{"formula": "product adduct in the gas-phase ligand-exchange reaction of SnCl₄ with AlH(CH₃)₂ to give SnHCl₃ and Al(CH₃)₂Cl", "case": "singlet", "xc": "r2SCAN-D4//ωB97X-D3(BJ)", "remark": "not checked against measurements", "enthalpy at 298 K relative to the separated reactants [kJ/mol]": -152.0}
{"formula": "m-hafnia", "case": "Y substitutional on Hf (Y(Hf)), charge 0, spin 1/2, about C1 symmetry, nucleus: Hf with 7 O at 2.04 to 2.22 Å, 2.14 Å from the atom with the most spin, mean of 2 alike", "xc": "HSE06", "remark": "a lower, rearranged state exists; the isotropic part lacks core polarization", "principal ¹⁷⁷Hf hyperfine value (smallest in size) [MHz]": -16.3, "principal ¹⁷⁷Hf hyperfine value (middle in size) [MHz]": -17.5, "principal ¹⁷⁷Hf hyperfine value (largest in size) [MHz]": -19.1}
{"formula": "MoOI₄ adsorbate on the silicon-terminated (112) face of tetragonal-phase MoSi₂", "xc": "RPBE//rev-vdW-DF2", "remark": "the same calculation in rev-vdW-DF2 missed its lab check on binding energies; the surface itself rearranges; some starts fell apart, so it may be short-lived", "harmonic free energy of adsorption at 10 Pa (200 °C) [eV]": -0.93, "harmonic free energy of adsorption at 10 Pa (300 °C) [eV]": -0.64, "harmonic free energy of adsorption at 10 Pa (400 °C) [eV]": -0.34}
{"formula": "gaseous SiMe3(tBu)", "case": "name: (tert-butyl)trimethylsilane", "xc": "binary-encounter-Bethe (BEB) theory on Hartree-Fock orbitals with an ωB97M-V threshold", "remark": "not checked against measurements", "total electron-impact ionization cross section at 70 eV [Å²]": 22.6, "total electron-impact ionization cross section at 100 eV [Å²]": 21.9, "total electron-impact ionization cross section at 200 eV [Å²]": 17.1, "total electron-impact ionization cross section at 500 eV [Å²]": 9.91, "total electron-impact ionization cross section at 1000 eV [Å²]": 5.98}
{"formula": "non-crystalline Ga-Zn oxide of metal composition Ga:Zn = 5:1", "case": "Ga atom (neighbours O at 1.82, 1.86, 1.90 and 1.99 Å; nearest metal Ga at 2.93 Å; 1.94 Å from the defect) at an O vacancy (charge +1; the missing O was bonded to 3 Ga; nearest metals Ga at 1.8 Å, Ga at 1.9 Å, Ga at 2.9 Å, Zn at 3.7 Å and Ga at 3.7 Å)", "xc": "HSE06 on r2SCAN geometries", "remark": "a learned potential made the glass; this form is never the stable one in HSE06", "net s spin on the atom (in its PAW sphere) [electrons]": 0.011, "net p spin on the atom (in its PAW sphere) [electrons]": 0.014, "net d spin on the atom (in its PAW sphere) [electrons]": 0.009}
{"formula": "gallium nitride", "case": "As–H defect pair (As(N)–Hᵢ), charge +1, Cs symmetry, atom: the defect's H, with 1 N and 1 Ga as neighbours", "xc": "r2SCAN", "on-site force constant (stiffest axis, with all other atoms held) [eV/Å²]": 34.2, "on-site force constant (middle axis, with all other atoms held) [eV/Å²]": 4.63, "on-site force constant (softest axis, with all other atoms held) [eV/Å²]": 2.24, "harmonic zero-point energy with H less that with D [meV]": 87}
{"formula": "zirconium trialuminide", "sg": "Pm3̄m", "case": "native Al interstitial (Alᵢ), in an open site, not as a dumbbell, lowest such form found", "xc": "RPBE + dilute-defect thermodynamics with r2SCAN vibrations", "remark": "not checked against measurements", "log10 of the equilibrium concentration per lattice site at 400 °C (stoichiometric crystal)": -23.2, "log10 of the equilibrium concentration per lattice site at 400 °C (0.2 at.% excess Al)": -22.5, "log10 of the equilibrium concentration per lattice site at 400 °C (0.2 at.% excess Zr)": -23.9}
{"formula": "ordered Hf₀.₅Zr₀.₅O₂", "sg": "Pc", "case": "Cu substitutional on Hf (Cu(Hf)), net spin 3 μB at charge +2 and 4 μB at charge +1, in a metastable form at charge +2", "xc": "DD-r2SCAN", "remark": "the same atoms are lower as another defect; may be a broken-symmetry spin state; one charge is never the lowest (negative U); the spin is unsure; the host also self-traps holes; from an extrapolated curve; such barriers missed their lab check, and real ones can be far lower", "classical capture barrier from the configuration-coordinate curves (hole capture at charge +1) [eV]": 0.03, "Marcus capture barrier (hole capture at charge +1) [eV]": 0.04}